Compound  Space group  Functional  Result  experiment
Ge2SeS  P21/m  vdW-DF3-opt2  formation energy -0.29 eV per atom  -
Fe2O3  C2  r2SCAN+U  largest atomic moment 3.91 μB; magnetisation 0.53 T; lead of parallel spins over the best other order -241.2 meV per magnetic atom  Fe2O3 (α, R-3c): ordered moment = 4.9 μB (for Fe, 4.2 K); Fe2O3 (γ, spinel, Fd-3m): saturation magnetisation = 0.5 T
MnPdP  No. 189  r2SCAN  volume 14.5 Å³ per atom  -
Li2FeO3  No. 5  r2SCAN+U  density 3.81 g/cm³; energy above competing phases 0 meV/atom  -